Computed values

Compound & Case & Functional & Calculated direct gap Eg,dir [eV] \\
\hline
defect zinc-blende Si₃P₄ & (110) biaxial strain, ε∥ = +1.5%, ε⊥ = 0 & PBE0-1/3 & 2.216 \\